CeZnCd (space group P63/mmc, no. 194) by r2SCAN → N(E) within ~0.2 eV of EF 1.189 states/eV per atom, spin polarisation near the Fermi level 66.63 %, largest local magnetic moment (spin contribution) 1.129 Bohr magnetons
Ni7Ag2 (space group P-62m) by r2SCAN → N(E) within ~0.2 eV of EF 0.976 states/eV per atom, spin polarisation near the Fermi level -71.04 %, C11 172.6 GPa, C12 204.4 GPa, C13 92.65 GPa, C33 299.6 GPa